First-principles data

ordered Hf0.125Ti0.125Zr0.75 (Cmmm, No. 65), with the lattice vectors of HfTiNb6 by r²SCAN → theoretical energy band gap 0.00 eV
HfWCS (P-6m2, No. 187) by PBEsol → theoretical energy band gap 0.00 eV